The (100) surface of indium aluminum arsenide In4AlAs5 (#82) (9.5 Å slab) was studied in N12-SX, where its ionization energy equals 4.74 eV.

the sodium gold chloride Na5AuCl4 (#12) was studied in DFT (PBEsol), where its formation energy equals -1.44 eV per atom.

Within AM05, the point defect P_S (site 1 of 3) in a sheet of ZrSnTeS3 (site fraction 1/18) (remark: doubtful: it includes the strain energy of another functional's geometry) is found to have a substitution energy of 2.15 eV.

Ge substituting for N (next to 3 Al and 1 In) in InAl4N5 (I-4) (1 in 20) was studied in r2SCAN meta-GGA, where its lattice constant a equals 7.170 Å, its lattice constant c equals 4.573 Å, its mean distance from the doped site to its 4 nearest neighbours equals 2.324 Å and its change in volume per atom equals 4.132 %.